Formula; Space group; Functional; Result
Ba2Ag3Ga5; P-4m2, #115; r2SCAN meta-GGA; "reflectivity (450 nm) 57 %; reflectivity (550 nm) 59 %; reflectivity (633 nm) 61 %; reflectivity (650 nm) 61 %"
BaCuAs2O7; P21/c, #14; r²SCAN+U; E_form -1.83 eV atom⁻¹
Mg2Cr2O7; P-1; r²SCAN+U; "E_VBM − E_VBM(opposite spin) 1.54 eV; opposite-spin conduction band edge above the CBM 0.16 eV"
InTaO4; I41md; r2SCAN meta-GGA; "energy above the convex hull 64 meV atom⁻¹; cohesive energy 6.19 eV atom⁻¹; density 8.09 g/cm^3; ΔHf (incl. SOC) -2.564 eV atom⁻¹"
HgCrSeO6; C2; r2SCAN meta-GGA; "Hg 5d electron count per atom (filled states) 9.9; normalized first moment of the occupied Hg 5d projected density of states about the VBM -5.18 eV; Cr 3d electron count per atom (filled states) 3.9; normalized first moment of the occupied Cr 3d projected density of states about the VBM -2.90 eV; Se 4p electron count per atom (filled states) 1.4; normalized first moment of the occupied Se 4p projected density of states about the VBM -7.15 eV"
MgTi4S8; R-3m, #166; r2SCAN meta-GGA; "minimum Ti–S interatomic distance 2.44 Å; minimum Mg–S interatomic distance 2.53 Å"
ScAu2Zn4; P42/mnm, #136; r2SCAN meta-GGA; density of states at the Fermi level with spin-orbit coupling 0.33 per eV per atom
La2Pd2Si; C2/c; r2SCAN meta-GGA; "real relative permittivity (n² − k²) at 633 nm 1.1; optical dielectric constant (imaginary part, 633 nm) 21"